Calculated properties

Ca3SbBO3 [P6_3/mmc] by HSE06 -> calculated least direct gap 3.23 eV, calculated band gap with spin-orbit coupling 2.72 eV
Bi2Te4O11 [C2/c] by r2SCANh, of the electrons alone, at long wavelengths -> refractive index 2.189, birefringence 0.272; vs measured: Bi2Te4O11 (chekhovichite, P21): refractive index = 2.45 (at 589 nm, least principal value)
ScTe [P63/mmc] by r2SCAN -> phonon-limited resistivity at 300 K 81.9 μΩ cm
HgWO4 [P2/c] by HSE06 -> calculated least direct gap 3.70 eV
Gd2Hf2O7 [Fd-3m] by Meep, on r2SCAN with the gap of HSE06 -> wire-grid extinction ratio at 193 nm 7.7 dB, wire-grid transmittance at 193 nm 53 %
Cr3Si-type Nb3Rh by r2SCAN -> density 9.29 g/cm³, energy above competing phases -28 meV/atom, cohesive energy 6.50 eV/atom, states at Fermi level 0.56 per eV per atom
Al2Te2Se [Cc], temperature: 600, bands: hse06, carriers: electrons, doping: 19 by derived from AMSET without the carriers' screening of phonons (r2SCAN's bands fitted to HSE06's, with spin-orbit coupling), and from the phonons' Boltzmann equation (r2SCAN+rVV10) -> peak figure of merit with electrons at 600 K for the lattice scaled from 300 K 0.67
Ba3MoN3 [P6_3/m], (10-10) surface plane by r2SCAN -> surface energy 0.61 J/m2
CuInP2Se6 [R-3] by r2SCAN+rVV10 -> density 4.92 g/cm³, energy above competing phases 0 meV/atom, cohesive energy 3.31 eV/atom
AgAlGeSe4 [I-4] by AMSET without the carriers' screening of phonons (r2SCAN's bands fitted to HSE06's, with spin-orbit coupling) -> share of polar phonons in the pure crystal's scattering of holes at 600 K 90 %, ratio of the best axis's peak power factor with holes at 600 K by AMSET to the worst axis's at that doping 1.3, peak power factor with holes at 600 K by AMSET along the best axis 14.3 μW/(cm K²), conductivity with 10¹⁹ holes per cm³ at 600 K by AMSET 5 S/cm, mobility with 10¹⁹ holes per cm³ at 600 K by AMSET 3 cm²/(V s)
CaWO4 [I4_1/a] by r2SCAN+rVV10 -> shear modulus 39 GPa, Young's modulus 103 GPa; vs measured: shear modulus = 37 GPa, Young's modulus = 96 GPa
ZrVCl6 [P-31c] by r2SCAN+U+rVV10 -> formation energy -1.92 eV/atom
Zr5N6 [C2/m] by r2SCAN -> resistivity at 300 K of a square wire 8 nm wide in r2SCAN, with any correction for spin-orbit coupling 55.6 μΩ cm, Drude lifetime of the electrons at 300 K in r2SCAN, with any correction for spin-orbit coupling 5.6 fs, phonon-limited resistivity at 77 K by Ziman's formula in r2SCAN, with any correction for spin-orbit coupling 3.62 μΩ cm, plasma energy in r2SCAN, with any correction for spin-orbit coupling 4.52 eV, rise of the phonon-limited resistivity with temperature at 300 K in r2SCAN, with any correction for spin-orbit coupling 0.442 % per K, ratio of the highest to the lowest resistivity by direction in r2SCAN, with any correction for spin-orbit coupling 1.32
Cu2CdSn3S8 [R-3m] by r2SCAN -> formation energy -0.53 eV/atom
CaIrSn [Pnma] by r2SCAN -> shear modulus 32 GPa, Young's modulus 87 GPa
Pd14GaSn [P4/mmm] by r2SCAN -> bulk modulus 178 GPa
Pd2Zn [Pnma], (010) surface plane by r2SCAN -> surface energy 1.52 J/m2
perovskite YScO3 by HSE06 -> lattice thermal conductivity along a at 300 K by the Boltzmann equation in HSE06 3.54 W/(m K), lattice thermal conductivity along b at 300 K by the Boltzmann equation in HSE06 3.19 W/(m K), lattice thermal conductivity along c at 300 K by the Boltzmann equation in HSE06 3.04 W/(m K), free path beyond which half of the heat is carried at 300 K by the Boltzmann equation in HSE06 22.5 nm, mean lattice thermal conductivity with one isotope of each element at 300 K by the Boltzmann equation in HSE06 3.26 W/(m K), share of the heat-carrying phonons' scattering that is by four-phonon collisions at 300 K by the Boltzmann equation in HSE06 17.0 %; vs measured: YScO3 (cubic sesquioxide, Ia-3): thermal conductivity = 4.1 W/(m K) (single crystal, undoped)
PdCu5Ga2 [Pbam] by Meep, on r2SCAN -> wire-grid extinction ratio at 365 nm 18.4 dB, wire-grid transmittance at 365 nm 62 %
Hg5Te4Se [R3m] by r2SCAN+rVV10 (remark: only rough, in a semimetal) -> ratio of the second-greatest to the greatest of the three principal plasma energies 1
Pb6Se5 [C2/m] by r2SCAN+rVV10 -> formation energy -0.50 eV/atom
Sb2S3 [Pnma] by AMSET without the carriers' screening of phonons (r2SCAN's bands fitted to HSE06's, with spin-orbit coupling) -> share of polar phonons in the pure crystal's scattering of electrons at 600 K 95 %, ratio of the best axis's peak power factor with electrons at 600 K by AMSET to the worst axis's at that doping 25.4, peak power factor with electrons at 600 K by AMSET along the best axis 20.3 μW/(cm K²), conductivity with 10¹⁹ electrons per cm³ at 600 K by AMSET 17 S/cm, mobility with 10¹⁹ electrons per cm³ at 600 K by AMSET 11 cm²/(V s)
YZr2N3 [I4/mmm] by PBEsol -> net magnetic moment 0.00 μB/atom
Ho4BS3 [R-3m] by LDA -> volume 19.0 Å³/atom